DFT results

r2SCAN predicts that Si-site Mg in 4H-SiC [P63mc, #186] (4H polytype, charge -1, nearly C3v symmetry, local vibrational mode: the highest of 4, mostly of atoms other than the defect's Mg, in a phonon gap) has a kinetic energy distribution (KED) fraction for one carbon atom 2.08 Å from the defect's magnesium of 0.56, a KE(defect Mg)/KE(mode) of 0.06 and a kinetic energy distribution (KED) fraction for one carbon atom 2.07 Å from the defect's magnesium of 0.03.
r2SCAN gives In-site Mg adjacent to P on the In site in zinc-blende InP [F-43m, #216] (charge -1, C1 symmetry, local vibrational mode: the 8th highest of 14 found about its light atoms, mostly of atoms other than the defect's P and Mg, in a phonon gap) (remark: further local modes may be missing) a fractional contribution to the mode kinetic energy from one P neighbor 2.28 Å from the defect's P of 0.59, a fractional contribution to the mode kinetic energy from one P neighbor 2.26 Å from the defect's P of 0.15 and a KE(defect P)/KE(mode) of 0.06.
r2SCAN predicts that O-site N adjacent to an Y monovacancy in C-type Y2O3 (charge -3, C1 symmetry, local vibrational mode: the only one found about its light atoms) (remark: may lie within the host's longitudinal optical band) has a KE(defect N)/KE(mode) of 0.48, a squared amplitude of the normalized mass-weighted eigenvector on an O atom close to the defect of 0.07, a kinetic energy distribution (KED) fraction for one yttrium atom 2.22 Å from the defect's nitrogen of 0.02 and a displacement angle θ relative to ⟨110⟩ (defect N) of 9 degrees.
r2SCAN predicts that interstitial F adjacent to interstitial O in diamond-cubic Ge [Fd-3m, #227] (at the measured lattice, charge -1, Cs symmetry, local vibrational mode: the 2nd highest of 2) (remark: the cell may be too small) has a KE(defect O)/KE(mode) of 0.69, a mode KE fraction on one Ge at 1.78 Å from defect O (higher of 2 values) of 0.15, a lower of the kinetic energy distribution (KED) fractions for the 2 germanium atoms 1.78 Å from the defect's oxygen of 0.14 and a displacement angle θ relative to ⟨111⟩ (defect O) of 16 degrees.
r2SCAN gives Ga-site B adjacent to Ga-site Zn in zinc-blende GaAs (charge -1, Cs symmetry, local vibrational mode: the 3rd highest of 3) a KE(defect B)/KE(mode) of 0.94, a kinetic energy distribution (KED) fraction for the more strongly contributing of 2 As atoms located 2.19 Å from the defect B of 0.02, a KE(As)/KE(mode) for As at 2.19 Å from defect B (lower ratio of 2 such atoms) of 0.02 and a displacement angle θ relative to ⟨110⟩ (defect B) of 0 degrees.
r2SCAN predicts that Al-site Y adjacent to interstitial H in wurtzite AlN (charge +1, Cs symmetry, local vibrational mode: the 2nd highest of 4, a bend or wag of H across its bond to N) has a KE(defect H)/KE(mode) of 0.89, a fraction of the mode's kinetic energy on one N atom 1.02 Å from the defect H atom of 0.02 and a vibration angle of the defect's H atom with respect to the c-axis of 19 degrees.
r2SCAN gives B on Mg's site next to N on O's site in MgO [Fm-3m] (charge 0, Cs symmetry, local vibrational mode: the 3rd highest of 4) a KE(defect N)/KE(mode) of 0.29, a kinetic energy distribution (KED) fraction for the more strongly contributing of 2 O atoms located 1.47 Å from the defect B of 0.27, a KE(O)/KE(mode) for O at 1.47 Å from defect B (lower ratio of 2 such atoms) of 0.27, a KE(defect B)/KE(mode) of 0.10 and a displacement angle θ relative to ⟨111⟩ (defect N) of 22 degrees.
r2SCAN predicts that O-site N adjacent to interstitial H in alpha-quartz GeO2 [P3121, #152] (charge 0, C1 symmetry, local vibrational mode: the 3rd highest of 3, a bend or wag of H across its bond to N, in a phonon gap) has a KE(defect H)/KE(mode) of 0.48, a KE(defect N)/KE(mode) of 0.32, a kinetic energy distribution (KED) fraction for one germanium atom 1.81 Å from the defect's nitrogen of 0.06, a kinetic energy distribution (KED) fraction for one germanium atom 1.80 Å from the defect's nitrogen of 0.06 and a vibration angle of the defect's H atom with respect to the c-axis of 40 degrees.